Computed values

GW (G₀W₀@r²SCAN) run on Sn3Ge3Se5Te [P4mm, tetragonal], +1.6% (001) biaxial strain finished: computed band gap = 0.51 eV
rev-vdW-DF2 run on TaW3S3Se5 [P3m1] finished: average volume per atom = 19.9 Å³ per atom
r²SCAN+rVV10 run on Ge2TeSe6 [C2/m], +1.6% biaxial strain in the (010) plane finished: a = 16.48 Å, lattice parameter b = 3.680 Å, c-axis lattice parameter = 7.739 Å, ρ = 5.455 g/cm³, mean nearest-neighbour distance = 2.601 Å, smallest first-neighbour distance of tellurium = 2.779 Å
r²SCAN+rVV10 run on SrPtSn2Ge [I4mm, tetragonal] finished: average volume per atom = 23.9 Å³ per atom